the aqueous cleavage of the Al-O bond of [Al(OH)3-OSi(OH)3]⁻ (a cluster model of a silicate of Al) by H2O2 (keeping its O-O bond) (3 further explicit waters, etchant at 1 mol/L, a path on which the metal first binds the new group) was studied in ωB97M-V/SMD//B3LYP-D4 (remark: this method missed its lab check; the metal has fewer neighbors than in many solids, so may react far more easily than its film; the metal may hold too few waters; ωB97M-V's barriers on metals are below measured ones; forms with a further bridge, which can be much lower, were left out), where its ΔG‡(25 °C, largest rise from reactants or any earlier minimum) equals 73.3 kJ mol⁻¹ and its log10 of the Eyring rate constant per bond (s⁻¹) at 25 °C and 1 M etchant equals 0.0. Ge–H bond cleavage in the germanium cluster model GeH(GeH3)2-H by OH⁻ in aqueous solution (4 further explicit waters, etchant at 1 mol/L, direct path with no adduct) was studied in ωB97M-V/C-PCM//B3LYP-D4 (remark: this method missed its lab check; ωB97M-V's barriers for Ge and SiGe are far above those from measured etch rates), where its ΔG‡(25 °C, largest rise from reactants or any earlier minimum) equals 126.6 kJ mol⁻¹ and its log10 of the Eyring rate constant per bond (s⁻¹) at 25 °C and 1 M etchant equals -9.4. the aqueous Ge(OH)3-OGe(OH)3 + H2SO4 reaction (Ge–O cleavage, GeO2 cluster model) (3 further explicit waters, etchant at 1 mol/L, its parts already together, an alternative to the lowest path found, associative path) was studied in ωB97M-V/SMD//B3LYP-D4 (remark: this method missed its lab check), where its ΔG‡(25 °C, largest rise from reactants or any earlier minimum) equals 37.9 kJ mol⁻¹. the scission of the Si-N bond of Si(NH2)(OH)2-NH2 (a Si3N4 model cluster) by OH⁻ in aqueous solution (3 further explicit waters, etchant at 1 mol/L, associative path) was studied in LC-ωPBE-D3(BJ)/SMD//B3LYP-D4 (remark: this method missed its lab check; ωB97M-V's Si-N barriers are far below those from measured etch rates), where its ΔG‡(25 °C, largest rise from reactants or any earlier minimum) equals 54.3 kJ mol⁻¹ and its log10 of the Eyring rate constant per bond (s⁻¹) at 25 °C and 1 M etchant equals 3.3. Within r²SCAN-D4/SMD//B3LYP-D4, the cleavage of the Si–Br bond by water, assisted by H3PO4, in the Si(SiH3)3–Br cluster model of halogen-etched silicon in aqueous solution (3 further explicit waters, etchant at 1 mol/L, an alternative to the lowest path found, direct path with no adduct) (remark: this method missed its lab check) is found to have a ΔG‡(25 °C, largest rise from reactants or any earlier minimum) of 53.7 kJ mol⁻¹. Within PBE0-D3(BJ)/SMD//B3LYP-D4, the aqueous cleavage of the B-F bond of [B(OH)F2-F]⁻ by water (3 further explicit waters, in pure water, dissociative path) (remark: this method missed its lab check; rough, as its top isn't a saddle) is found to have a ΔG‡(25 °C, largest rise from reactants or any earlier minimum) of 87.9 kJ mol⁻¹ and a per-bond log10 TST rate (rate in s⁻¹) in water alone at T = 25 °C of -2.6. the aqueous cleavage of the Ga-Sb bond of GaCl2(H2O)-SbH2 (a cluster model of GaSb) by HF (3 further explicit waters, etchant at 1 mol/L, a path on which the metal first binds the new group) was studied in LC-ωPBE-D3(BJ)/SMD//B3LYP-D4 (remark: this method missed its lab check; the metal has fewer neighbors than in many solids, so may react far more easily than its film; the metal may hold too few waters; ωB97M-V's barriers on metals are below measured ones), where its ΔG‡(25 °C, largest rise from reactants or any earlier minimum) equals 62.8 kJ mol⁻¹ and its log10 of the Eyring rate constant per bond (s⁻¹) at 25 °C and 1 M etchant equals 1.8. the aqueous Si(OSiH3)2(OH)-OSiH3 + NH3 reaction (Si–O cleavage, SiO2 cluster model) (3 further explicit waters, etchant at 1 mol/L, associative path) was studied in LC-ωPBE-D3(BJ)/SMD//B3LYP-D4 (remark: this method missed its lab check), where its ΔG‡(25 °C, largest rise from reactants or any earlier minimum) equals 108.8 kJ mol⁻¹ and its log10 of the Eyring rate constant per bond (s⁻¹) at 25 °C and 1 M etchant equals -6.3. the Si(NHSiH3)(NH2)2-NH2 + H3O⁺ acid hydrolysis reaction in water (Si–N cleavage, silicon nitride cluster model) (3 further explicit waters, etchant at 1 mol/L, an alternative to the lowest path found, associative path) was studied in ωB97M-V/C-PCM//B3LYP-D4 (remark: this method missed its lab check; ωB97M-V's Si-N barriers are far below those from measured etch rates), where its ΔG‡(25 °C, largest rise from reactants or any earlier minimum) equals 31.4 kJ mol⁻¹. the aqueous cleavage of the Si-O bond of Si(OSiH3)2Cl-OSiH3 (a cluster model of SiO2) by acid hydrolysis with H3O⁺ (3 further explicit waters, etchant at 1 mol/L, associative path) was studied in r²SCAN-D4/SMD//B3LYP-D4 (remark: this method missed its lab check; a lower path may exist; probably too high, as the hydronium must stay beside the bond), where its ΔG‡(25 °C, largest rise from reactants or any earlier minimum) equals 117.1 kJ mol⁻¹ and its log10 of the Eyring rate constant per bond (s⁻¹) at 25 °C and 1 M etchant equals -7.7. Within ωB97M-V/SMD//B3LYP-D4, the aqueous cleavage of the Si-H bond of Si-H at a corner of a ten-atom cage cut from silicon and capped with H, as on a (111) face (a cluster model of silicon) by F⁻ (3 further explicit waters, etchant at 1 mol/L, associative path) (remark: this method missed its lab check) is found to have a ΔG‡(25 °C, largest rise from reactants or any earlier minimum) of 137.5 kJ mol⁻¹, a log10 of the Eyring rate constant per bond (s⁻¹) at 25 °C and 1 M etchant of -11.3 and an Eyring log(k_2/M⁻¹ s⁻¹) per bond at 25 °C and infinite dilution of -11.3. Within PBE0-D3(BJ)/SMD//B3LYP-D4, the aqueous cleavage of the Si-O bond of Si(OH)-O at a corner of the cube Si8O12, whose other corners bear H (a cluster model of SiO2) by HF2⁻ (3 further explicit waters, etchant at 1 mol/L, associative path) (remark: this method missed its lab check) is found to have a ΔG‡(25 °C, largest rise from reactants or any earlier minimum) of 60.0 kJ mol⁻¹ and a log10 of the Eyring rate constant per bond (s⁻¹) at 25 °C and 1 M etchant of 2.3. the aqueous oxidation of the Si-Si bond of Si(SiH3)(NH2)(OH)-SiH3 (a cluster model of silicon with nitrogen) by peracetic acid (3 further explicit waters, etchant at 1 mol/L, multistep oxidation) was studied in r²SCAN-D4/SMD//B3LYP-D4 (remark: this method missed its lab check), where its ΔG‡(25 °C, largest rise from reactants or any earlier minimum) equals 33.8 kJ mol⁻¹ and its log10 of the Eyring rate constant per bond (s⁻¹) at 25 °C and 1 M etchant equals 6.9. Within ωB97M-V/SMD//B3LYP-D4, the aqueous cleavage of the Sn-O bond of Sn(CH3)(OH)2-OSn(OH)2CH3 (a cluster model of a tin-oxo resist) by two HF (3 further explicit waters, etchant at 1 mol/L, its parts already together, an alternative to the lowest path found, a path on which the metal first binds the new group) (remark: this method missed its lab check; rough, as a constrained structure stands in for a saddle; the metal has fewer neighbors than in many solids, so may react far more easily than its film; the metal may hold too few waters; ωB97M-V's barriers on metals are below measured ones; forms with a further bridge, which can be much lower, were left out) is found to have a ΔG‡(25 °C, largest rise from reactants or any earlier minimum) of 50.3 kJ mol⁻¹. Within LC-ωPBE-D3(BJ)/SMD//B3LYP-D4, the aqueous Ga(OH)2(H2O)-NHGa(OH)2(H2O) + NH3 reaction (Ga–N cleavage, GaN cluster model) (3 further explicit waters, etchant at 1 mol/L, a path on which the metal first binds the new group) (remark: this method missed its lab check; the metal has fewer neighbors than in many solids, so may react far more easily than its film; the metal may hold too few waters; ωB97M-V's barriers on metals are below measured ones; forms with a further bridge, which can be much lower, were left out) is found to have a ΔG‡(25 °C, largest rise from reactants or any earlier minimum) of 64.4 kJ mol⁻¹ and a log10 of the Eyring rate constant per bond (s⁻¹) at 25 °C and 1 M etchant of 1.5. Within r²SCAN-D4/SMD//B3LYP-D4, the HF-mediated splitting of the Sn–O bond in the Sn(OH)3-OSi(OH)3 cluster model of tin silicate in aqueous media (3 further explicit waters, etchant at 1 mol/L, a path on which the metal first binds the new group) (remark: this method missed its lab check; the metal has fewer neighbors than in many solids, so may react far more easily than its film; the metal may hold too few waters; ωB97M-V's barriers on metals are below measured ones; forms with a further bridge, which can be much lower, were left out) is found to have a free energy of activation ΔG_act (25 °C, max. rise from reactants or any prior minimum, even off-path) of 49.7 kJ mol⁻¹ and a log10 of the Eyring rate constant per bond (s⁻¹) at 25 °C and 1 M etchant of 4.1.